Simulation summary

Crystal, System, Method, Remark, CQ(⁶⁷Zn) [MHz], Site spin magnetisation (Voronoi-cell integration) [electrons]
zincite (zinc monoxide), "v_Zn-N_O, charge 0, spin 1/2, about C1 symmetry, nucleus: Zn with 4 O at 1.93 to 2.07 Å, 2.9 Å from the atom with the most spin", DD-PBE0 on HSE06 geometries, this charge is never the stable one, 24.3, 0.003